[Tersoff (force field)] ordered Si₀.₅Ge₀.₅ in Pnma, no. 62, uniaxially strained by +3% along [010]: energy relative to the unstrained cell = 8.363 meV/atom, uniaxial stress, positive in tension = 4.262 GPa
[EAM (force field)] Fe₄Co₃Pt in P4/mmm, no. 123, +2% (100) biaxial strain, out-of-plane dimension fixed: energy relative to the unstrained cell = 12.24 meV/atom, mean in-plane stress, positive in tension = 8.144 GPa
[DFT (PBEsol)] rock-salt PbSe, +1% (111) biaxial strain, out-of-plane dimension fixed: energy relative to the unstrained cell = 1.982 meV/atom, mean in-plane stress, positive in tension = 1.138 GPa
[DFT (PBEsol)] CdSnO3 in R32, -1.5% biaxial strain in the (0001) plane: energy relative to the unstrained cell = 5.327 meV/atom, mean in-plane stress, positive in tension = -4.445 GPa
[PET-OMat-S (machine-learned potential)] Na₂TaNbO₆ in P4/mmm, no. 123, (001) plane strained biaxially by -2%: energy relative to the unstrained cell = 15.60 meV/atom, mean in-plane stress, positive in tension = -10.29 GPa
[PET-OMat-S (machine-learned potential)] HfSiO₄ in Cmmm, no. 65, uniaxially strained by -1.5% along [001]: energy relative to the unstrained cell = 2.631 meV/atom, uniaxial stress, positive in tension = -5.568 GPa
[revTPSS] In₂GaPSb₂ in I-4m2, no. 119, uniaxially strained by -2% along [001]: energy relative to the unstrained cell = 1.890 meV/atom, uniaxial stress, positive in tension = -0.894 GPa
[DFT (PBEsol)] Pb2ZrTiO6 in I4mm, +2% biaxial strain in the (100) plane: energy relative to the unstrained cell = 6.364 meV/atom, mean in-plane stress, positive in tension = 3.926 GPa
[MACE-MPA-0+D3(BJ) (machine-learned potential)] Hf₂ZrSi₃N₈ in P1, no. 1, +2% (010) biaxial strain, out-of-plane dimension fixed: energy relative to the unstrained cell = 9.874 meV/atom, mean in-plane stress, positive in tension = 6.517 GPa
[MACE-MPA-0 (machine-learned potential)] ordered ZnS₀.₈₇₅Se₀.₁₂₅ in P3m1, no. 156, (0001) plane strained biaxially by +1.5%: energy relative to the unstrained cell = 4.000 meV/atom, mean in-plane stress, positive in tension = 2.017 GPa
[MEAM (force field)] MnFeCo₆ in P4/mmm, no. 123, (100) plane strained biaxially by -1.2%: energy relative to the unstrained cell = 2.361 meV/atom, mean in-plane stress, positive in tension = -2.859 GPa
[r2SCAN meta-GGA] ordered Cd₀.₅Hg₀.₅Se in P-4m2, no. 115, (001) plane strained biaxially by +1%: energy relative to the unstrained cell = 0.609 meV/atom, mean in-plane stress, positive in tension = 0.385 GPa
[MACE-MPA-0 (machine-learned potential)] ordered Mg₀.₂₅Zn₀.₇₅O in P3m1, no. 156, (11-20) plane strained biaxially by -2.4%: energy relative to the unstrained cell = 7.456 meV/atom, mean in-plane stress, positive in tension = -3.878 GPa
[PET-OMAD-S (machine-learned potential)] Na₂SnWO₆ in R-3, no. 148, (0001) plane strained biaxially by +0.75%: energy relative to the unstrained cell = 1.126 meV/atom, mean in-plane stress, positive in tension = 2.005 GPa
[r2SCAN meta-GGA] corundum-type In2O3 in R-3c, +3% shear strain between [1-100] and [0001]: energy relative to the unstrained cell = 2.357 meV/atom, shear stress = 1.960 GPa
[r2SCAN meta-GGA] ordered InP₀.₃₇₅As₀.₆₂₅ in Pm, no. 6, (001) plane strained biaxially by +1%: energy relative to the unstrained cell = 2.128 meV/atom, mean in-plane stress, positive in tension = 1.252 GPa
[PET-OMat-S (machine-learned potential)] MnFeB₈ in P2/m, no. 10, uniaxially strained by -2% along [001]: energy relative to the unstrained cell = 6.802 meV/atom, uniaxial stress, positive in tension = -15.70 GPa
[PET-OMat-S (machine-learned potential)] ZrTiS₂Se₂, two-dimensional (2D) nanosheet, uniaxial strain of +0.5% parallel to the shortest primitive vector: energy relative to the unstrained cell = 0.184 meV/atom, uniaxial stress, positive in tension = 0.313 N/m
[EAM (force field)] TaCo3 in R-3m, +1.5% uniaxial strain along [0001]: energy relative to the unstrained cell = 2.156 meV/atom, uniaxial stress, positive in tension = 3.793 GPa
[r2SCAN meta-GGA] Ba₃Sn₂ in P4₃2₁2, no. 96, uniaxially strained by +1% along [001]: energy relative to the unstrained cell = 0.455 meV/atom, uniaxial stress, positive in tension = 0.433 GPa
[SevenNet-0 (machine-learned potential)] Ge2AsP, sheet, +1.5% biaxial strain in its plane: energy relative to the unstrained cell = 2.154 meV/atom, mean in-plane stress, positive in tension = 0.661 N/m
[PET-MAD-S 1.6 (machine-learned potential)] InAlO₃ in R32, no. 155, uniaxially strained by +2.25% along [1-100]: energy relative to the unstrained cell = 4.390 meV/atom, uniaxial stress, positive in tension = 5.905 GPa
[PET-OMAD-S (machine-learned potential)] WCSe, two-dimensional (2D) nanosheet, ε_biax = +0.75% in plane: energy relative to the unstrained cell = 0.517 meV/atom, mean in-plane stress, positive in tension = 0.448 N/m
[PET-OMAD-S (machine-learned potential)] TiCoCuAl in P4mm, no. 99, uniaxial [100] strain of +1%, laterally clamped: energy relative to the unstrained cell = 0.776 meV/atom, uniaxial stress, positive in tension = 1.921 GPa